Calculated properties

Calculations on HfTa<sub>2</sub>Si<sub>2</sub> (space group No. 127) with HSE06 yield a near-Fermi-level density of states (DOS, window half-width ≈ 0.4 eV) of 0.210 states/eV per atom.
With PBEsol+DMFT, we obtain for O<sub>N</sub> (site 2 of 3) in Nb<sub>4</sub>VN<sub>5</sub> (space group No. 187) (1/20 substitution) a long-time d-shell moment in the paramagnet (maximum over sites) of 0.081 μ_B and an instantaneous d-shell moment (maximum over sites) of 1.691 μ_B.
With HSE06, we obtain for the (100) facet of MgC<sub>2</sub> (space group No. 136) (slab thickness = 3.9 Å) an average nearest-neighbor distance of 1.538 angstrom, a slab thickness between the outermost nuclei of 2.876 angstrom and a min. internuclear distance of 1.252 angstrom.
Calculations on Nb<sub>13</sub>Rh<sub>3</sub> (space group No. 38) with r2SCAN+D3(BJ)-ATM yield a near-Fermi-level density of states (DOS, window half-width ≈ 0.4 eV) of 0.788 states/eV per atom.
Calculations on neutral V<sub>Cu</sub> (8-fold site) in MgLa<sub>2</sub>Cu<sub>3</sub>Zn<sub>4</sub> (space group No. 115) (supercell size: 30 atoms) with OFR2 (remark: doubtful: the cells may differ in a second way, such as a distortion that only some of them made, so their differences needn't come from the stated change) yield a near-Fermi-level density of states (DOS, window half-width ≈ 0.4 eV) of 0.703 states/eV per atom.
Calculations on Re<sub>Hf</sub> in HfS<sub>3</sub> (space group No. 11) (1/8 substitution) with r2SCAN+D3(BJ) yield an a-axis lattice constant of 4.984 angstrom, a b of 3.546 angstrom, a lattice parameter c of 8.990 angstrom, an average distance from the dopant site to its 8 nearest neighbors of 2.488 angstrom and a ΔV/V (per-atom volumes) of -3.291 %.
With LDA, we obtain for Fe<sub>6</sub>Co<sub>4</sub>PtNi (space group No. 99) (remark: doubtful: it includes the strain energy of another functional's geometry) a formation energy of 0.05 eV per atom.
Calculations on MnIr3Al2 (space group P-3m1) with r2SCAN yield a net magnetization of 0.71 Bohr magnetons per atom.
Calculations on HfPt<sub>2</sub>S<sub>2</sub>Se<sub>4</sub> (space group No. 156) with HSE06+D3(BJ) yield a theoretical maximum gap around the Fermi energy of 0.707 eV and a theoretical energy gap between occupied and unoccupied states of 0.707 eV.
Calculations on BaMn2C2 (space group I4/mmm) with SevenNet-0 (machine-learned potential) yield a bulk modulus B of 71 GPa.
With r2SCAN, we obtain for Te substituting for As in In3AlAs4 (space group I-42m) (1 in 16) an a-axis lattice constant of 6.055 angstrom, a lattice parameter c of 12.06 angstrom, an average distance from the dopant site to its 4 nearest neighbors of 2.848 angstrom and a ΔV/V (per-atom volumes) of 2.647 %.
With r2SCAN+D3(BJ)-ATM, we obtain for Nb<sub>Ti</sub> in TiVAl<sub>2</sub> (space group No. 123) (1/9 substitution) a near-Fermi-level density of states (DOS, window half-width ≈ 0.4 eV) of 0.673 states/eV per atom.
Calculations on the (100) facet of ordered Cd<sub>0.8</sub>Hg<sub>0.2</sub>S (space group No. 44) (slab thickness = 8.3 Å) with PBEsol yield a theoretical min. direct gap of 1.398 eV.
With r2SCAN, we obtain for Ir4Ni2Pd3 (space group Immm) a near-Fermi-level density of states (DOS, window half-width ≈ 0.4 eV) of 1.427 states/eV per atom and a ΔH<sub>mix</sub> relative to Ir<sub>4</sub>Ni<sub>5</sub> (I4/mmm) and Ir<sub>4</sub>Pd<sub>5</sub> (I4/mmm) of 32.08 meV atom⁻¹.
Calculations on I<sub>Br</sub> in rock salt RbBr (space group No. 225) (1/16 substitution) with WC (remark: doubtful: it includes the strain energy of another functional's geometry) yield a ΔE<sub>sub</sub> of 0.49 eV.
With rev-vdW-DF2, we obtain for neutral V<sub>La</sub> in CaLa<sub>2</sub>Zn (space group No. 123) (supercell size: 32 atoms) a near-Fermi-level density of states (DOS, window half-width ≈ 0.4 eV) of 1.175 states/eV per atom.
With optB88-vdW, we obtain for the (001) facet of SrIr<sub>4</sub>In<sub>6</sub> (space group No. 121) (slab thickness = 10.0 Å) a near-Fermi-level density of states (DOS, window half-width ≈ 0.2 eV) of 0.791 states/eV per atom.
Calculations on Sb<sub>Bi</sub> (site 2 of 2) in beta-BiTaO<sub>4</sub> (1/4 substitution) with PBEsol yield a ΔE<sub>sub</sub> of 0.33 eV.
With vdW-DF2, we obtain for a film, in (100) orientation, of AuCu<sub>2</sub>In<sub>4</sub> (≈11-Å-thick layer with the outermost In substituted by Cd, indices in the ordered crystal's lattice basis) a work function Φ of 4.43 eV.
With r2SCAN, we obtain for a neutral As vacancy (site 2 of 5) in Ga6As5Sb (space group Pm) (48-atom cell) a theoretical energy gap between occupied and unoccupied states of 0.000 eV.
Calculations on ZrCoGa<sub>2</sub> (space group No. 63) with r2SCAN+rVV10 yield a formation energy of -0.54 eV per atom.
Calculations on Cd<sub>Zn</sub> in Pt<sub>5</sub>PdZn<sub>2</sub> (space group No. 55) (1/8 substitution) with r2SCAN yield an a-axis lattice constant of 5.515 angstrom, a b of 11.05 angstrom, a lattice parameter c of 3.912 angstrom, an average distance from the dopant site to its 12 nearest neighbors of 2.810 angstrom and a ΔV/V (per-atom volumes) of 1.145 %.
Calculations on Bi<sub>Si</sub> in SiP<sub>2</sub>O<sub>7</sub> (space group No. 14) (1/4 substitution) with r2SCAN yield a M<sub>tot</sub> per cell of 1 μ_B and a max. atomic spin moment m<sub>s</sub> of 0.191 μ_B.
With PBEsol, we obtain for AlIn<sub>2</sub>As<sub>3</sub> (space group No. 36) an effective mass of electrons of 0.03 mₑ.
With HSE06, we obtain for Mg<sub>Al</sub> (site 1 of 4) in ordered In<sub>0.2</sub>Al<sub>0.8</sub>P<sub>0.4</sub>As<sub>0.6</sub> (space group No. 44) (1/12 substitution) (remark: doubtful: it includes the strain energy of another functional's geometry) a ΔE<sub>sub</sub> of 1.19 eV.
With mBEEF, we obtain for the (110) surface of MgY2Au (space group P4/mmm) (12.9 Å film) a near-Fermi-level density of states (DOS, window half-width ≈ 0.2 eV) of 0.853 states/eV per atom.
With PBEsol, we obtain for Sr3Cu2Sn4 (space group C2/m) a formation energy of -0.50 eV per atom.
With SevenNet-0 (machine-learned potential), we obtain for neutral Rh<sub>Ta</sub> in TaRuRh<sub>2</sub> (space group No. 123) (pure-element reservoirs, 32-atom supercell) a defect formation enthalpy ΔH<sub>f</sub> of 2.22 eV.
With PET-MAD-S 1.6 (machine-learned potential), we obtain for CaPd<sub>2</sub>Au<sub>4</sub> (space group No. 139) a bulk modulus B of 110 GPa.
With r2SCAN, we obtain for Ag<sub>3</sub>InP<sub>2</sub>O<sub>8</sub> (space group No. 12) a V/N of 12.7 Å³ per atom.
With r2SCAN+SOC, we obtain for Ti<sub>2</sub>Co<sub>3</sub>IrPt<sub>2</sub> (space group No. 12) (remark: doubtful) a net magnetization of 0.45 Bohr magnetons per atom.
With r2SCAN+SOC, we obtain for Au substituting for Cd in AgCdInSe3 (space group Cm) (1 in 6) (remark: doubtful: it includes the strain energy of another functional's geometry) a ΔE<sub>sub</sub> of 1.96 eV.